We ran r²SCAN ΔSCF on r²SCAN+rVV10 geometries on a surface Hf atom (bonded to 6 O, and to N of the adsorbate; 1.8 Å below the adsorbate-free surface's top heavy atom; one of 2 alike) beside the adsorbed product of the step O-H* + Sn(NMe2)4 → O-Sn(NMe2)3* + HNMe2 on hydroxylated m-HfO$_{2}$($\bar{1}$11) slab with 2.3 singly coordinated and 2.3 bridge-bonded OH groups per nm² of surface (surface coverage 0.76 nm⁻²) (remark: its lab check passed, but had no case like this; the product may have lower forms; less sure, as electrons probably drifted into a level that the hole pulls down; less sure for a transition metal in a compound) and found that its core-level Hf 4f7/2 binding-energy shift (relative to the substrate's own line) is 0.06 eV and its final-state (screening) part of the Hf 4f7/2 shift (relative to the substrate's own line) is -0.01 eV.